Computed values

DFT (PBEsol) gives VAu5As (P4/mmm) (remark: not the ground state) a V/N of 17.9 Å³ per atom.
mBEEF gives Cs₂SiCl₅Br (I4mm) a ΔH_f of -1.73 eV atom⁻¹.